1. Y2SSe2 (space group Immm): r2SCAN calculated density 4.377 g/cc, average distance from each atom to its closest neighbor 2.798 angstrom, lattice constant a 3.987 angstrom, length of lattice vector b 5.672 angstrom, c-axis lattice parameter 12.34 angstrom, ⟨d⟩ from the Y site to its 6 NNs 2.820 angstrom